{"formula": "CrIr5", "sg": "Amm2, No. 38", "xc": "PET-OMat-S (machine-learned potential)", "bulk modulus B0 [GPa]": 331}
{"formula": "ordered NbAs0.5P0.5", "sg": "Imm2, No. 44", "case": "(010) facet, thickness t = 15.3 Å", "xc": "rMS-RPBEl", "remark": "doubtful: it includes the strain energy of another functional's geometry", "surface energy [J/m^2]": 2.37}
{"formula": "AgAlSe2", "sg": "R-3m, No. 166", "case": "(10-10) facet, thickness t = 5.4 Å", "xc": "DFT-LDA", "remark": "doubtful: it includes the strain energy of another functional's geometry", "surface energy [J/m^2]": 0.83}
{"formula": "Zr3CoAl3Sn2", "sg": "P-62m", "case": "(10-10) surface, 6.0 Å film", "xc": "hybrid DFT (HSE06)", "workfunction [eV]": 3.73}
{"formula": "Ni5GeAs2", "case": "(001) film, about 11 Å thick (on the ordered crystal's own axes)", "xc": "DFT (PBEsol)", "N(E) within ~0.2 eV of EF [states/eV per atom]": 0.608}
{"formula": "InTeZr", "sg": "I4/mmm, No. 139", "xc": "MACE-MPA-0 (machine-learned potential)", "E_form [eV/atom]": -0.54}
{"formula": "KRhSe2", "sg": "R3m, No. 160", "case": "(11-20) facet, thickness t = 7.7 Å", "xc": "WC", "E_vac − E_CBM [eV]": 3.12}
{"formula": "Fe2MgSc3", "sg": "P4/mmm, No. 123", "case": "(110) facet, thickness t = 8.8 Å", "xc": "DFT (r2SCAN)", "workfunction [eV]": 3.59}
{"formula": "Nb3Ni", "sg": "Pm-3n", "case": "neutral Ni vacancy, 32-atom cell", "xc": "BEEF-vdW", "N(E) within ~0.4 eV of EF [states/eV per atom]": 1.177}
{"formula": "Ti2Ir6B", "sg": "P4/mmm", "case": "neutral Ir-on-Ti antisite, 36-atom cell, from the pure elements", "xc": "SevenNet-0 (machine-learned potential)", "defect formation enthalpy ΔHf [eV]": 3.02}
{"formula": "Fe6NiPt5", "sg": "Immm, No. 71", "case": "neutral platinum vacancy defect (site 3 of 3), 36-atom cell, chemical potentials of the pure elements", "xc": "DFT (PBEsol)", "defect formation enthalpy ΔHf [eV]": 2.53}
{"formula": "C3GeSiSn", "sg": "P1, No. 1", "xc": "DFT (r2SCAN)", "E_form [eV/atom]": 0.62}
{"formula": "Al3Co3TiW", "sg": "P-4m2, No. 115", "xc": "MS0", "N(E) within ~0.4 eV of EF [states/eV per atom]": 0.449, "DOS spin polarization near EF [%]": -21.46, "largest local magnetic moment (spin contribution) [Bohr magnetons]": 1.869}
{"formula": "Ga2RuSc6", "sg": "P-62m, No. 189", "case": "(10-10) facet, thickness t = 6.6 Å", "xc": "HSE12", "remark": "doubtful: it includes the strain energy of another functional's geometry", "surface energy [J/m^2]": 1.43}
{"formula": "AgAl8Ni6Pt", "sg": "Cmmm, No. 65", "case": "neutral nickel vacancy defect (site 1 of 3), periodic cell with 32 atoms", "xc": "GAM", "N(E) within ~0.4 eV of EF [states/eV per atom]": 0.390}
{"formula": "NaCuTiF6", "sg": "P312", "xc": "DFT (PBEsol)", "E_form [eV/atom]": -2.74}
{"formula": "V5MnFe4", "sg": "P4/mmm", "xc": "SevenNet-0 (machine-learned potential)", "minimum optical phonon frequency ω_min at the Γ point (imaginary modes negative) [cm⁻¹]": 43.45}
{"formula": "Al2CaTe4", "sg": "I422, No. 97", "case": "antimony atom occupying a tellurium lattice site, sublattice concentration 1/16", "xc": "DD-r2SCANH", "theoretical E_LUMO − E_HOMO [eV]": 1.144, "net μ_spin per cell [Bohr magnetons]": 1, "largest local magnetic moment (spin contribution) [Bohr magnetons]": 0.454}
{"formula": "BaSe2Te", "sg": "P4mm, No. 99", "case": "rubidium atom occupying a barium lattice site, sublattice concentration 1/8", "xc": "HSEsol", "N(E) within ~0.4 eV of EF [states/eV per atom]": 0.192}
{"formula": "Ca2Pt3AlGe4", "sg": "P-4m2", "case": "neutral Pt vacancy (8-fold site), 30-atom cell, from the pure elements", "xc": "MACE-MPA-0 (machine-learned potential)", "defect formation enthalpy ΔHf [eV]": 1.93}
{"formula": "Sc3Rh", "sg": "Pnma", "case": "Lu substituting for Sc (12-fold site), 1 in 24", "xc": "hybrid DFT (HSE06)", "substitution energy E_sub [eV]": 0.16}
{"formula": "Ba2NiO4", "sg": "I4/mmm, No. 139", "xc": "DFT-LDA", "N(E) within ~0.2 eV of EF [states/eV per atom]": 1.180}
{"formula": "Ag2In2S5Zn", "sg": "Cm, No. 8", "case": "(010) facet, thickness t = 4.0 Å", "xc": "DFT (r2SCAN)", "E_vac − E_CBM [eV]": 3.95}
{"formula": "CdH2O2", "sg": "Cm, No. 8", "case": "gallium atom occupying a cadmium lattice site, sublattice concentration 1/6", "xc": "DFT (PBEsol)", "substitution energy E_sub [eV]": -0.52}
{"formula": "fergusonite LaNbO4", "sg": "C2/c", "case": "Ge substituting for Nb, 1 in 4", "xc": "SOGGA11", "net μ_spin per cell [Bohr magnetons]": 1, "largest local magnetic moment (spin contribution) [Bohr magnetons]": 0.137}
{"formula": "Ag2CuS4Si", "sg": "I-4, No. 82", "case": "indium atom occupying a silicon lattice site, sublattice concentration 1/4", "xc": "BEEF-vdW", "substitution energy E_sub [eV]": 1.32}
{"formula": "Ba2La2CoTe2O12", "sg": "R-3", "xc": "PBEsol+DMFT", "theoretical band gap [eV]": 3.33}
{"formula": "AlB2-type B2Mn", "case": "germanium atom occupying a manganese lattice site, sublattice concentration 1/8", "xc": "DFT (PBEsol)", "remark": "not the ground state; doubtful: it relaxed to a cell whose proportions differ from the given one's by over 8%", "N(E) within ~0.4 eV of EF [states/eV per atom]": 0.425, "DOS spin polarization near EF [%]": 1.84, "net μ_spin per cell [Bohr magnetons]": 12.36, "largest local magnetic moment (spin contribution) [Bohr magnetons]": 2.010}
{"formula": "AuLaSb", "sg": "P63/mmc, No. 194", "case": "tin atom occupying an antimony lattice site, sublattice concentration 1/12", "xc": "DFT (r2SCAN)", "remark": "doubtful", "substitution energy E_sub [eV]": 0.61}
{"formula": "NO3Sc3", "sg": "P21/m, No. 11", "case": "fluorine atom occupying an oxygen lattice site (site 3 of 3), sublattice concentration 1/12", "xc": "DFT (PBEsol)", "remark": "doubtful", "substitution energy E_sub [eV]": 0.48}
{"formula": "Li7O6Ta", "sg": "R3, No. 146", "case": "sulfur atom occupying an oxygen lattice site (6-fold site), sublattice concentration 1/24", "xc": "DFT (PBEsol)", "substitution energy E_sub [eV]": 3.25}
{"formula": "PoO2", "sg": "Fm-3m", "case": "Te substituting for Po, 1 in 16", "xc": "hybrid DFT (HSE06)", "theoretical widest DOS gap near the Fermi level EF [eV]": 2.348, "theoretical E_LUMO − E_HOMO [eV]": 2.348}